Simulation summary

Calculations on the reaction ScCp3* → ScCp2* + (Cp)* on Al/Sc-terminated Al3Sc(111) precovered with 6.9 CH3 per nm² (2.03 nm² cell) with harmonic transition-state theory on rev-vdW-DF2 (remark: this method missed its lab check on clean surfaces' barriers; the surface itself rearranges; the layer rearranges into a higher form than its reference, and a lower one may exist; only an estimate, as no saddle converged; may be too fast, as any rise to the separated fragments isn't counted) yield a log10 of the forward rate constant in s⁻¹ (200 °C) of 3.6, a log10 of the forward rate constant in s⁻¹ (300 °C) of 5.0 and a log10 of the forward rate constant in s⁻¹ (400 °C) of 6.0.
Calculations on the SiH3N(CH3)2* → SiH2N(CH3)2* + H* step on Si-terminated TaSi2(10-12) at a N(CH3)2 precoverage of 3.9 nm⁻² (1.53 nm² cell) with harmonic transition-state theory on RPBE//rev-vdW-DF2 (remark: an adsorbed state may be short-lived; it may split as it lands; the layer rearranges into a higher form than its reference, and a lower one may exist; no saddle, as the path falls straight to the products; may be too fast, as any rise to the separated fragments isn't counted; the reactant is unbound in this method, so this means little) yield a log10 of the forward rate constant in s⁻¹ (200 °C) of -0.8, a log10 of the forward rate constant in s⁻¹ (300 °C) of 1.0 and a log10 of the forward rate constant in s⁻¹ (400 °C) of 2.3.
With harmonic transition-state theory on RPBE//rev-vdW-DF2, we obtain for the reaction (CH3)2NNH2* → CH3N(CH2)NH2* + H* on Mo(110) precovered with 2.3 acac per nm² (1.75 nm² cell, acac: acetylacetonate) (remark: the layer has a lower arrangement that the search missed; may be too fast, as any rise to the separated fragments isn't counted; the reactant is unbound in this method, so this means little) a log10 of the forward rate constant in s⁻¹ (200 °C) of 7.9, a log10 of the forward rate constant in s⁻¹ (300 °C) of 8.7 and a log10 of the forward rate constant in s⁻¹ (400 °C) of 9.4.
Calculations on the reaction of adsorbed H2O with adsorbed O to give 2 adsorbed OH on Ir(100) with harmonic transition-state theory on r2SCAN+rVV10//rev-vdW-DF2 (remark: the same calculation in rev-vdW-DF2 missed its lab check on barriers; a lower minimum lies just before the saddle) yield a log10 of the forward rate constant in s⁻¹ (200 °C, per site at unit coverages) of 13.0, a log10 of the forward rate constant in s⁻¹ (300 °C, per site at unit coverages) of 13.1 and a log10 of the forward rate constant in s⁻¹ (400 °C, per site at unit coverages) of 13.1.
With harmonic transition-state theory on optB88-vdW//rev-vdW-DF2, we obtain for the reaction Co(tmeda)Cl2* → Co(CH3N(CH3)CH2CHN(CH3)CH3)Cl2* + H* on Si-terminated CoSi2(111) precovered with 6.1 I per nm² (1.49 nm² cell, tmeda: tetramethylethylenediamine) (remark: the same calculation in rev-vdW-DF2 missed its lab check on clean surfaces' barriers; an adsorbed state may be short-lived; the barrier may be too high, as the path starts above the reactants' lowest state; the layer rearranges into a higher form than its reference, and a lower one may exist; the search may have missed a lower arrangement of the layer; may be too fast, as any rise to the separated fragments isn't counted) a log10 of the forward rate constant in s⁻¹ (200 °C) of -13.1, a log10 of the forward rate constant in s⁻¹ (300 °C) of -8.5 and a log10 of the forward rate constant in s⁻¹ (400 °C) of -5.3.
With harmonic transition-state theory on RPBE//rev-vdW-DF2, we obtain for the reaction Cu(Me-amd)* → Cu* + Me-amd* on Al-terminated θ-CuAl2(001) precovered with 21.9 Cu per nm² (1.46 nm² cell, Me-amd: N,N'-dimethylacetamidinate) (remark: the surface itself rearranges; the layer rearranges into a lower form than its reference; an adsorbed state may be short-lived; the layer has a lower arrangement that the search missed; the barrier may be too high, as the path starts above the reactants' lowest state; counts from the reactant's rearranged layer; the top may be too high, as its layer is in a higher form than the reactant's; the layer is metastable; may be too fast, as any rise to the separated fragments isn't counted) a log10 of the forward rate constant in s⁻¹ (200 °C) of 2.4, a log10 of the forward rate constant in s⁻¹ (300 °C) of 4.3 and a log10 of the forward rate constant in s⁻¹ (400 °C) of 5.6.
With harmonic transition-state theory on r2SCAN+rVV10//rev-vdW-DF2, we obtain for the reaction Ru(cymene)* → Ru(cyclo[C(CH(CH2)(CH3))CHCHC(CH3)CHCH])* + H* on Ru(10-15) (cymene: p-cymene) (remark: the same calculation in rev-vdW-DF2 missed its lab check on barriers; an adsorbate's ring lies on the surface, and has nearly left its metal) a log10 of the forward rate constant in s⁻¹ (200 °C) of 9.4, a log10 of the forward rate constant in s⁻¹ (300 °C) of 10.0 and a log10 of the forward rate constant in s⁻¹ (400 °C) of 10.5.
With harmonic transition-state theory on RPBE//rev-vdW-DF2, we obtain for cyclo[C(CC)CCHCHCH]* + * → cyclo[C(CC)CCCHCH]* + H* on RuAl(110) (Al/Ru-terminated) a log10 of the forward rate constant in s⁻¹ (200 °C) of 3.1, a log10 of the forward rate constant in s⁻¹ (300 °C) of 4.9, a log10 of the forward rate constant in s⁻¹ (400 °C) of 6.2 and a log10 of the backward rate constant in s⁻¹ (300 °C, per site at unit coverages) of 5.9.
Calculations on SiH2I2* dissociation to SiHI2* and H* on the Ni/Si-terminated NiSi(111) surface at a preadsorbed PF3 coverage of 2.6 nm⁻² (1.16 nm² cell) with harmonic transition-state theory on RPBE//rev-vdW-DF2 (remark: it may split as it lands; the barrier may be too high, as the path starts above the reactants' lowest state; the layer rearranges into a higher form than its reference, and a lower one may exist; the reactant is unbound in this method, so this means little) yield a log10 of the forward rate constant in s⁻¹ (200 °C) of 0.8, a log10 of the forward rate constant in s⁻¹ (300 °C) of 2.8 and a log10 of the forward rate constant in s⁻¹ (400 °C) of 4.2.
Calculations on the reaction Rh(EtCp)(chd)* + O* → Rh(cyclo[CH2CHCHCHCHCH])(EtCp)* + OH* on Rh(100) (chd: 1,3-cyclohexadiene) with harmonic transition-state theory on RPBE//rev-vdW-DF2 yield a log10 of the forward rate constant in s⁻¹ (200 °C, per site at unit coverages) of 1.5, a log10 of the forward rate constant in s⁻¹ (300 °C, per site at unit coverages) of 3.6 and a log10 of the forward rate constant in s⁻¹ (400 °C, per site at unit coverages) of 5.0.
Calculations on the reaction AlH(iPr-amd)* → Al(iPr-amd)* + H* on Al-terminated Ni2Al3(10-11) (iPr-amd: N,N'-diisopropylacetamidinate) with harmonic transition-state theory on RPBE//rev-vdW-DF2 yield a log10 of the forward rate constant in s⁻¹ (200 °C) of 10.5, a log10 of the forward rate constant in s⁻¹ (300 °C) of 11.1, a log10 of the forward rate constant in s⁻¹ (400 °C) of 11.6 and a log10 of the backward rate constant in s⁻¹ (300 °C, per site at unit coverages) of 13.1.
With harmonic transition-state theory on RPBE//rev-vdW-DF2, we obtain for the decomposition of adsorbed Ti(CH3)Cl3 to adsorbed Ti(CH3)Cl2 and adsorbed Cl on aluminum-terminated Al3Ti(110) with 17.1 preadsorbed aluminum atoms per square nanometer (1.4 nm² cell) (remark: DFT didn't follow the whole path; may be too fast, as any rise to the separated fragments isn't counted; the reactant is unbound in this method, so this means little) a log10 of the forward rate constant in s⁻¹ (200 °C) of 7.6, a log10 of the forward rate constant in s⁻¹ (300 °C) of 8.3 and a log10 of the forward rate constant in s⁻¹ (400 °C) of 8.8.
Calculations on the reaction Pt(CH3)2(Cp)* → Pt(CH3)2* + (Cp)* on Pt(111) with harmonic transition-state theory on RPBE//rev-vdW-DF2 (remark: an adsorbate's ring lies on the surface, and has nearly left its metal) yield a log10 of the forward rate constant in s⁻¹ (200 °C) of 10.3, a log10 of the forward rate constant in s⁻¹ (300 °C) of 10.9 and a log10 of the forward rate constant in s⁻¹ (400 °C) of 11.3.
Calculations on the reaction Mo((CH3)3CN)2(N(CH3)2)2* → Mo((CH3)3CN)2(CH3NCH2)(N(CH3)2)* + H* on Si-terminated tetragonal MoSi2(112) precovered with 2.4 N(CH3)2 per nm² (1.65 nm² cell) with harmonic transition-state theory on rev-vdW-DF2 (remark: this method missed its lab check on clean surfaces' barriers; may be too fast, as any rise to the separated fragments isn't counted) yield a log10 of the forward rate constant in s⁻¹ (200 °C) of -6.4, a log10 of the forward rate constant in s⁻¹ (300 °C) of -3.3, a log10 of the forward rate constant in s⁻¹ (400 °C) of -1.1 and a log10 of the reaction probability per collision from the gas (300 °C, if the layer doesn't block it) of -9.0.
With harmonic transition-state theory on rev-vdW-DF2, we obtain for the reaction Cu(hfac)(vtms)* + H* → Cu(vtms)* + Hhfac* on Cu(111) (Hhfac: hexafluoroacetylacetone (enol), hfac: hexafluoroacetylacetonate, vtms: vinyltrimethylsilane, SiC5H12) (remark: this method missed its lab check on barriers; the saddle is only one stage's, and another may be higher; DFT didn't follow the whole path) a log10 of the forward rate constant in s⁻¹ (200 °C, per site at unit coverages) of 4.7, a log10 of the forward rate constant in s⁻¹ (300 °C, per site at unit coverages) of 6.2, a log10 of the forward rate constant in s⁻¹ (400 °C, per site at unit coverages) of 7.3 and a log10 of the backward rate constant in s⁻¹ (300 °C, per site at unit coverages) of 9.9.
With harmonic transition-state theory on r2SCAN+rVV10//rev-vdW-DF2, we obtain for the reaction Hf(MeCp)(NH2)* → Hf(MeCp)* + NH2* on Hf/N-terminated HfN(100) (remark: the same calculation in rev-vdW-DF2 missed its lab check on barriers) a log10 of the forward rate constant in s⁻¹ (200 °C) of -2.7, a log10 of the forward rate constant in s⁻¹ (300 °C) of 0.0, a log10 of the forward rate constant in s⁻¹ (400 °C) of 1.9 and a log10 of the backward rate constant in s⁻¹ (300 °C, per site at unit coverages) of 10.0.
Calculations on the elementary reaction cyclo[CH2CH2CH2CH2CH2]_ads → cyclo[CH2CH2CH2CH2CH]_ads + H_ads over Al/Cu-terminated eta2-CuAl(001) (axis setting b < c < a) with harmonic transition-state theory on RPBE//rev-vdW-DF2 (remark: the reactant is unbound in this method, so this means little) yield a log10 of the forward rate constant in s⁻¹ (200 °C) of -2.2, a log10 of the forward rate constant in s⁻¹ (300 °C) of 0.3 and a log10 of the forward rate constant in s⁻¹ (400 °C) of 2.0.
With harmonic transition-state theory on r2SCAN+rVV10//rev-vdW-DF2, we obtain for the reaction SiCl2* → SiCl* + Cl* on Co/Si-terminated CoSi(100) precovered with 10.2 O per nm² (1.17 nm² cell) (remark: the same calculation in rev-vdW-DF2 missed its lab check on clean surfaces' barriers; the surface itself rearranges; the energy of spin polarization is rev-vdW-DF2's; the layer rearranges into a lower form than its reference; the saddle has no imaginary mode on a rigid slab; counts from the reactant's rearranged layer; may include a further rebuilding of the surface; the slab's lower magnetic state isn't used) a log10 of the forward rate constant in s⁻¹ (200 °C) of 12.4, a log10 of the forward rate constant in s⁻¹ (300 °C) of 12.4 and a log10 of the forward rate constant in s⁻¹ (400 °C) of 12.4.
Calculations on the reaction Ni(CH2CHCH2)2* → Ni(CH2CHCH2)(CH2CCH2)* + H* on Ni-terminated δ-Ni2Si(100) (axes b < a < c) precovered with 2.9 N(CH3)2 per nm² (1.05 nm² cell) with harmonic transition-state theory on optB88-vdW//rev-vdW-DF2 (remark: the same calculation in rev-vdW-DF2 missed its lab check on clean surfaces' barriers; the layer rearranges into a higher form than its reference, and a lower one may exist; an adsorbed state may be short-lived; may be too fast, as any rise to the separated fragments isn't counted) yield a log10 of the forward rate constant in s⁻¹ (200 °C) of 4.0, a log10 of the forward rate constant in s⁻¹ (300 °C) of 5.6 and a log10 of the forward rate constant in s⁻¹ (400 °C) of 6.8.
With harmonic transition-state theory on optB88-vdW//rev-vdW-DF2, we obtain for dissociation of adsorbed SiH2F2 into SiH2F* and F* on Si-terminated Mo5Si3(110) (remark: the same calculation in rev-vdW-DF2 missed its lab check on barriers; it probably has a faster way to split) a log10 of the forward rate constant in s⁻¹ (200 °C) of -2.1, a log10 of the forward rate constant in s⁻¹ (300 °C) of 0.5, a log10 of the forward rate constant in s⁻¹ (400 °C) of 2.3, a log10 of the backward rate constant in s⁻¹ (300 °C, per site at unit coverages) of -0.2 and a log10 of the reaction probability per collision from the gas (300 °C) of -6.9.
Calculations on the reaction [CH3][N]1[Si]2[N]([CH3])[C]12[CH3]* → cyclo[C(CH3)(NCH3)N(CH3)Si]* on Ni(111) with harmonic transition-state theory on rev-vdW-DF2 (remark: this method missed its lab check on barriers; further bonds break past the saddle) yield a log10 of the forward rate constant in s⁻¹ (200 °C) of 2.7, a log10 of the forward rate constant in s⁻¹ (300 °C) of 4.0 and a log10 of the forward rate constant in s⁻¹ (400 °C) of 5.0.